Computed values

zinc-blende GaN in F-43m by PBEsol → energy relative to the wurtzite structure 5.96 meV/atom
zinc-blende magnesium selenide by RPA@r2SCAN → energy relative to the wurtzite structure 2.22 meV/atom